DFT results

- Pb2ZrSnO6 [P4mm, no. 99], ε_biax = -1% in the (110) plane: DFT-PBEsol directionally averaged hole effective mass (harmonic mean) 1.006 mₑ, E_strain 2.562 meV per atom, average of the two in-plane principal stresses (tension taken as positive) -2.689 GPa
- ZrTi3O8 [C2/m, no. 12], ε_biax = +2% in the (001) plane: PET-MAD-S 1.6 (machine-learned potential) mean atomic volume 11.2 Å³/atom
- Tb2Mn11Fe6 [R-3m, no. 166]: DFT-PBE mean atomic volume 12.7 Å³/atom
- Sc5AlN6 [R3, no. 146], lattice fixed to that of Ga5AlN6: DFT (r2SCAN) average distance from each atom to its closest neighbor 1.894 Å, average nearest-neighbor distance at the 4-coordinate Sc site 1.991 Å